orthorhombic intermetallic TiCo5 (space group Cmmm, #65); r2SCAN; net moment 1.1 μB per atom
orthorhombic SrSnO3 (space group Pnma), (121) surface; r2SCAN; surface energy 1.4 J/m²
orthorhombic CdHg2STe2 (space group Cmc21, #36), Cd_i defect; a hydrogen-like model (on r²SCAN+rVV10's band mass) (remark: a hydrogen-like estimate); defect's donor level, below the conduction-band bottom 0.00 eV; defect's deepest level, from the nearer band edge 0.01 eV
monoclinic aluminum sulfide Al2S3 (space group Cc, #9); r²SCAN+rVV10; net moment 0.0 μB per atom
Ca5Si2N6 (space group C2/c), (112) surface; r2SCAN; surface energy 1.2 J/m²
HoInTe2 (space group R-3m); HSE06 (remark: 4f levels left out); calculated band gap 0.2 eV
rhombohedral AsSiTe3 (space group R-3, #148); r²SCAN+rVV10; net moment 0.0 μB per atom
monoclinic calcium manganese cobalt antimonide Ca8Mn15CoSb16 (space group Cm, #8); r²SCAN+rVV10; density 5.09 g/cm³; energy above competing phases 25 meV/atom; cohesive energy 3.58 eV/atom
(0001) rhombohedral MnN32Si15 surface (space group R-3, #148); r2SCAN; surface energy 4.0 J/m²
trigonal AlNOZn (space group P3m1, #156); r2SCAN; energy of formation -1.7 eV per atom
(0 0 1) trigonal CHf6N2 surface (space group P-31m, #162); r2SCAN; surface energy 2.2 J/m²
orthorhombic intermetallic Sc2CoCuSn2 (space group Pmc21, #26); LDA; energy of formation -0.6 eV per atom
monoclinic CdCu2SSnTe3 (space group Cm, #8); HSE06; energy of formation -0.4 eV per atom
(2 1 0) orthorhombic tantalum cobalt germanide TaCoGe surface (space group Pnma, #62); r2SCAN; adsorption energy of H by r2SCAN -0.93 eV; adsorption energy of OH by r2SCAN -1.21 eV; adsorption energy of H less that of OH by r2SCAN 0.28 eV
hexagonal yttrium hafnium nitride YHf3N4 (space group P63/mmc, #194), dilute Rh impurity; r2SCAN; heat of solution of Rh 0.94 eV; heat of solution of Rh at saturation 1.49 eV; change of volume by one atom of Rh 0.4 Å³
trigonal CrGdO6Te (space group P-31c, #163), neutral V_Cr defect, Cr-rich growth conditions; r²SCAN+U; defect formation energy 8.8 eV